First-principles data

OH-bearing amorphous InGaZnO₄ in reconstructed form, with OH exchanged for F at 6.9 per nm², recoil ejection of GaF from the surface, kick along the outward normal to the group GaF as a whole with ligands that it shared with its neighbours, which has 3 Ga-O, 1 Ga-F and 1 F-In bonds to the surface and whose Ga lies 1.70 Å below the highest atom, 1.16 nm² cell at 0 K, one trajectory after a recoil of 14.17 eV, the departing fragment being the kicked atoms with any ligands that hung on them, less any that have broken away by r2SCAN molecular dynamics (remark: a learned potential made the glass) → restoring (binding) force on the ejecting fragment at 9.58 fs 6.59 eV/Å, restoring (binding) force on the ejecting fragment at 20.52 fs 4.66 eV/Å, restoring (binding) force on the ejecting fragment at 32.73 fs 3.10 eV/Å, restoring (binding) force on the ejecting fragment at 46.6 fs 2.21 eV/Å, restoring (binding) force on the ejecting fragment at 61.71 fs 1.24 eV/Å, restoring (binding) force on the ejecting fragment at 78.16 fs 3.51 eV/Å
Si(100)-(2×1), with one H on each dimer atom, then modified (H replaced by Br: 0.8 per nm²), recoil ejection of SiBr from the surface, kick along the outward normal to the group SiBr as a whole, which has 3 Si-Si bonds to the surface and whose Si lies 2.08 Å below the highest atom, 1.18 nm² cell at 0 K, one trajectory after a recoil of 19.06 eV, the departing fragment being the kicked atoms with any ligands that hung on them, less any that have broken away by r2SCAN molecular dynamics → restoring (binding) force on the ejecting fragment at 72.03 fs 1.67 eV/Å, restoring (binding) force on the ejecting fragment at 85.81 fs 1.38 eV/Å, restoring (binding) force on the ejecting fragment at 98.13 fs 1.09 eV/Å
OH-terminated a-SiO₂, reconstructed, then dosed with HCl at 4.1 nm⁻², recoil ejection of SiCl2 from the surface, kick along the outward normal to the group SiCl2 as a whole, which has 2 Si-O bonds to the surface and whose Si lies 2.29 Å below the highest atom, 1.45 nm² cell at 0 K, one trajectory after a recoil of 24.4 eV, the departing fragment being the kicked atoms with any ligands that hung on them, less any that have broken away by r2SCAN molecular dynamics (remark: a learned potential made the glass) → restoring (binding) force on the ejecting fragment at 7.84 fs 7.64 eV/Å, restoring (binding) force on the ejecting fragment at 15.82 fs 8.73 eV/Å, restoring (binding) force on the ejecting fragment at 25.54 fs 8.39 eV/Å, restoring (binding) force on the ejecting fragment at 35.95 fs 4.04 eV/Å, restoring (binding) force on the ejecting fragment at 47.95 fs 4.33 eV/Å, restoring (binding) force on the ejecting fragment at 61.45 fs 4.97 eV/Å
fluorinated m-HfO₂(-111) (18.3 F/nm²), recoil ejection of HfF from the surface, kick along the outward normal to the group HfF as a whole with ligands that it shared with its neighbours, which has 3 Hf-O, 3 Hf-F and 1 F-Hf bonds to the surface and whose Hf lies 2.23 Å below the highest atom, 1.31 nm² cell at 0 K, one trajectory after a recoil of 22.28 eV, the departing fragment being the kicked atoms with any ligands that hung on them, less any that have broken away by r2SCAN molecular dynamics → restoring (binding) force on the ejecting fragment at 262.76 fs 2.07 eV/Å
NH₂/NH₃ (3:1) on AlN(0001), one ligand per top Al atom, recoil ejection of Al(NH3) from the surface, kick along the outward normal to the group Al(NH3) as a whole, which has 3 Al-N bonds to the surface and whose Al lies 2.54 Å below the highest atom, 1.00 nm² cell at 0 K, one trajectory after a recoil of 23.66 eV, the departing fragment being the kicked atoms with any ligands that hung on them, less any that have broken away by r2SCAN molecular dynamics → restoring (binding) force on the ejecting fragment at 5.31 fs 5.44 eV/Å, restoring (binding) force on the ejecting fragment at 10.67 fs 6.89 eV/Å, restoring (binding) force on the ejecting fragment at 15.98 fs 6.21 eV/Å, restoring (binding) force on the ejecting fragment at 22.75 fs 4.96 eV/Å, restoring (binding) force on the ejecting fragment at 30.12 fs 2.13 eV/Å, restoring (binding) force on the ejecting fragment at 37.37 fs 1.77 eV/Å